Simulation summary

r²SCAN+rVV10 gives Sr₃SnH₂ (#63) a modulus of elasticity in shear of 21 GPa and a Young's modulus of elasticity of 51 GPa.
r²SCAN predicts that pyrite-type PtBi2 (Pa-3) has a modulus of elasticity in shear of 35 GPa and a Young's modulus of elasticity of 92 GPa.
r²SCAN predicts that TiO2 (Pbcn) has a modulus of elasticity in shear of 105 GPa and a Young's modulus of elasticity of 269 GPa. In experiments on TiO2 (P42/mnm), the shear modulus is 111.5 GPa (polycrystal, 298 K, density 4250 kg/m3, read from graph). In experiments on TiO2 (tetragonal), the Young's modulus is 287 GPa (293 K, polycrystal average from single-crystal data).
r²SCAN gives PaNi (#63) a modulus of elasticity in shear of 29 GPa and a Young's modulus of elasticity of 80 GPa.
r²SCAN+U gives VO2(M1) (P21/c) a modulus of elasticity in shear of 100 GPa and a Young's modulus of elasticity of 257 GPa.
r²SCAN predicts that KIrO₂ (#194) has a modulus of elasticity in shear of 78 GPa and a Young's modulus of elasticity of 196 GPa.
r²SCAN gives MgIn₄SnTe₄I₃Br (#156) a modulus of elasticity in shear of 8 GPa and a Young's modulus of elasticity of 19 GPa.
r²SCAN gives TiTa₄N₅ (#166) a modulus of elasticity in shear of 245 GPa and a Young's modulus of elasticity of 596 GPa.
r²SCAN+rVV10 predicts that orthorhombic cesium lead bromide has a modulus of elasticity in shear of 7 GPa and a Young's modulus of elasticity of 19 GPa. Experimentally, it has a Young's modulus of 15.8 GPa.
r²SCAN predicts that SrLa₂ZnO₅ (#140) has a modulus of elasticity in shear of 50 GPa and a Young's modulus of elasticity of 130 GPa.
r²SCAN+rVV10 gives Li₆Ca₂Rh₆As₇ (#174) a modulus of elasticity in shear of 45 GPa and a Young's modulus of elasticity of 117 GPa.
r²SCAN predicts that PaB₂C (#51) has a modulus of elasticity in shear of 164 GPa and a Young's modulus of elasticity of 394 GPa.